| crystal | space group | method | remark | formation energy per atom [eV per atom] |
|---|---|---|---|---|
| HfMoSn2S8 | C2/m | AM05 | doubtful: it includes the strain energy of another functional's geometry | -0.69 |